La4PdSe2S (space group P2/m, no. 10) was studied in r2SCAN+rVV10, where its optical dielectric constant (real part, 633 nm) equals 0.51 and its imaginary permittivity ε″ at 633 nm equals 4.0.

UMnB4 (space group Pbam, no. 55) was studied in r2SCAN meta-GGA, where its principal component of the electric field gradient at the manganese site equals 2.08 ×10²¹ V/m², its asymmetry parameter η of the Mn EFG tensor equals 0.83, its magnitude of C_Q(Mn) equals 16.6 MHz and its max. NQR freq. (Mn) equals 4.51 MHz.

CoRu2O6 (space group Cmmm, no. 65) was studied in r2SCAN+U, where its minimum ruthenium–oxygen bond distance d_min equals 1.91 angstrom and its minimum cobalt–oxygen bond distance d_min equals 1.96 angstrom.

Within r2SCAN meta-GGA, LuFe6Ge6 (space group P6/mmm) is found to have a mean imaginary part of the interband dielectric function from 800 to 2500 nm of 36.

Within r2SCAN+rVV10, Te2Br (space group Cm) is found to have an energy separation between the two highest valence bands of 0.31 eV.

BaCa3Mg2 (space group P4/mmm, no. 123) was studied in r2SCAN meta-GGA (remark: metallic, and in good metals electrons carry most of the heat), where its bulk-to-shear modulus ratio equals 1.54, its P-wave velocity V_P equals 3.96 km s⁻¹, its transverse sound velocity equals 2.34 km s⁻¹, its mean sound velocity v_m equals 2.59 km s⁻¹, its Θ_D equals 228 K and its lower limit of lattice thermal conductivity equals 0.42 W/mK.

Tl3CmBr6 (space group P21/c) was studied in r2SCAN+rVV10, where its local magnetic moment on Cm equals 6.74 μB.

Within r2SCAN meta-GGA, CaYbAgSi3 (space group Fmmm, no. 69) is found to have an imaginary part of the dielectric constant due to interband transitions at 0.5 eV of 31, an imaginary part of the dielectric constant due to interband transitions at 0.75 eV of 19, an imaginary part of the dielectric constant due to interband transitions at 1 eV of 14, an imaginary part of the dielectric constant due to interband transitions at 1.25 eV of 15, an imaginary part of the dielectric constant due to interband transitions at 1.5 eV of 14 and an imaginary part of the dielectric constant due to interband transitions at 2 eV of 13.

Within r2SCAN meta-GGA, Mn4ZnAlC2 (space group P-6m2) is found to have a formation enthalpy of -0.14 eV/atom.

Within r2SCAN+rVV10 shifted to the HSE06 gap, Cs3Rb2KH6 (space group C2/m) is found to have a n_∞ of 1.67, an ε_∞ of 2.78, a real refractive index (589 nm) of 1.72, a long-wavelength birefringence of 0.003, a birefringence at a wavelength of 589 nm of 0.003 and a V_d of 16.

Li2V6O13 (space group C2/m, no. 12) was studied in r2SCAN+U, where its DOS at E_F equals 0.27 per eV per atom.

Sc3FeAu2 (space group P4/mmm, no. 123) was studied in r2SCAN meta-GGA, where its Fermi-level density of states g(E_F) in the presence of SOC equals 0.75 per eV per atom.

Ba2CeThS6 (space group P21/c, no. 14) was studied in r2SCAN+rVV10, where its principal component of the electric field gradient at the barium site equals -4.97 ×10²¹ V/m², its asymmetry parameter η of the Ba EFG tensor equals 0.15, its magnitude of C_Q(Ba) equals 28.4 MHz, its max. NQR freq. (Ba) equals 14.2 MHz, its principal component of the electric field gradient at the cerium site equals 1.80 ×10²¹ V/m² and its asymmetry parameter η of the Ce EFG tensor equals 0.91.

Within r2SCAN+rVV10, YSCl (space group Pmmn, no. 59) is found to have a m*_e (∥ layers) of 0.95 mₑ, an electron effective mass for density of states calculations of 1.4 mₑ, a CB effective density of states at room temperature of 4.3e+19 per cm³, an energy difference between the first and second conduction bands of 0.04 eV, a hole effective mass m_h* of 0.62 mₑ and an effective mass of holes within the layers of 0.41 mₑ.

Within r2SCAN meta-GGA, YSc2NiCu2Al3 (space group Amm2, no. 38) is found to have a principal component of the electric field gradient at the yttrium site of 1.03 ×10²¹ V/m², an asymmetry parameter η of the Y EFG tensor of 0.21, a principal component of the electric field gradient at the scandium site of -0.96 ×10²¹ V/m², an asymmetry parameter η of the Sc EFG tensor of 0.87, a magnitude of C_Q(Sc) of 5.12 MHz and a max. NQR freq. (Sc) of 1.01 MHz.

Y7Te (space group Cmcm, no. 63) was studied in r2SCAN meta-GGA, where its minimum yttrium–tellurium bond distance d_min equals 3.16 angstrom and its shortest Y–Y bond length equals 3.42 angstrom.

Within r2SCAN meta-GGA, Co2FeAl (space group P4/mmm, no. 123) is found to have an imaginary part of the dielectric constant due to interband transitions at 3 eV of 15 and an imaginary part of the dielectric constant due to interband transitions at 5 eV of 5.9.

Within r2SCAN meta-GGA, the 155Gd Mössbauer spectrum of Gd2SCl4 (space group C2/c) is found to have a Gd IS (vs. SmPd3 source) of 0.60 mm/s, a signed quadrupole coupling constant (QCC) of Gd of 4.50 mm/s, a principal component of the electric field gradient at the gadolinium site of 10.2 ×10²¹ V/m² and an asymmetry parameter η of the Gd EFG tensor of 0.82.

Within r2SCAN meta-GGA, K2NiCrSe4 (space group Fddd, no. 70) is found to have a T_C of 283 K, a magnetic transition temperature from mean-field theory (MFT) of 449 K, a Curie–Weiss temperature of 449 K and an energy width of the spin-wave spectrum of 218 meV.

CaCoGa3 (space group I4mm, no. 107) was studied in r2SCAN meta-GGA, where its minimum cobalt–gallium bond distance d_min equals 2.32 angstrom and its minimum calcium–gallium bond distance d_min equals 3.12 angstrom.

Within r2SCAN meta-GGA, Sc(H2PO4)3 (space group R3c, no. 161) is found to have an elastic tensor component C11 of 71.4 GPa, an elastic tensor component C12 of 31.9 GPa, an elastic tensor component C13 of 41.7 GPa, an elastic tensor component C33 of 96.3 GPa, an elastic tensor component C44 of 38.8 GPa and an elastic tensor component C14 of -2.9 GPa.

Sr2CuNiN2 (space group Pmmm, no. 47) was studied in r2SCAN meta-GGA, where its DOS at E_F equals 0.26 per eV per atom.

Mn3V3Se8 (space group R-3m, no. 166) was studied in r2SCAN meta-GGA, where its on-site magnetic moment m_V equals 2.12 μB.

Within r2SCAN meta-GGA, K2Ta4O11 (space group R-3c, no. 167) is found to have a minimum tantalum–oxygen bond distance d_min of 1.95 angstrom and a minimum potassium–oxygen bond distance d_min of 2.66 angstrom.